amorphous InGaZnO4 of low density (5.53 g/cm³), Ga atom (bonded to 4 O; 3.49 Å from the defect) at an O vacancy holding one H (charge +1; as H on metal; the missing O was bonded to 1 Ga and 2 Zn; nearest metals Zn at 2.1 Å, Ga at 2.2 Å, Zn at 2.5 Å, Zn at 3.3 Å and Ga at 3.8 Å) | DFT (r2SCAN) (remark: such values missed their lab check; a learned potential made the glass; includes a lasting rearrangement of the glass) | quadrupole coupling C_Q of ⁷¹Ga: 8.5 MHz | field-gradient asymmetry η: 0.69